DFT results

According to the Wannier-Mott model (on r2SCAN's masses and permittivity), Sn$_{2}$InKS$_{6}$ in C2/m, No. 12 has an exciton binding energy in the hydrogenic Wannier model of 0.303 eV and a Wannier exciton Bohr radius a$_{X}$ of 5.2 angstrom.

According to the Wannier-Mott model (on r2SCAN's masses and permittivity), SrB$_{2}$O$_{3}$F$_{2}$ in P31m, No. 157 has an exciton binding energy in the hydrogenic Wannier model of 0.803 eV and a Wannier exciton Bohr radius a$_{X}$ of 3.4 angstrom.